Computed values

formula  symmetry  system  method  remark  ¹⁷O isotropic hyperfine coupling constant [MHz]  ¹⁷O dipolar hyperfine coupling T (A∥ = a_iso + 2T) [MHz]  ¹⁷O quadrupole coupling constant [MHz]  integrated spin magnetization in the atom's Voronoi volume [electrons]
ordered Hf0.5Zr0.5O2  #7  C–C complex (CO–CO), polar orthorhombic phase, Hf and Zr in alternate (001) planes, charge -1, spin 1/2, on the O site with 2 Hf and 2 Zr at a mean 2.19 Å and the O site with 2 Hf and 2 Zr at a mean 2.19 Å, about C1 symmetry, nucleus: O with 2 Hf at 2.12 to 2.23 Å and 2 Zr at 2.17 to 2.24 Å, 2.85 Å from the atom with the most spin  PBEsol on HSE06 geometries  this charge is never the stable one  -5.31  -1.54  -1.28  0.012
corundum (Al2O3)  -  substitutional Rh on the Al site (RhAl), charge -2, spin 1, about C3 symmetry, nucleus: O with 3 Al at 1.78 to 1.91 Å and 1 Rh at 2.27 Å, 2.27 Å from the atom with the most spin, mean of 3 alike  PBEsol on HSE06 geometries  -  -33.6  -6.21  2.12  0.077
m-HfO2  -  substitutional Te on the O site (TeO), charge -1, spin 1/2, on the O site with 3 Hf at a mean 2.08 Å, about C1 symmetry, nucleus: O with 3 Hf at 2.05 to 2.24 Å, 2.24 Å from the atom with the most spin  DD-PBE0 on HSE06 geometries  -  -2.21  -2.23  1.95  0.046
monoclinic O2Zr  #14  substitutional vanadium on the Zr site, charge -2, spin 3/2, about C1 symmetry, nucleus: O with 3 Zr at 2.08 to 2.15 Å, 2.71 Å from the atom with the most spin  DD-PBE0 on HSE06 geometries  -  -7.00  -1.00  1.80  0.028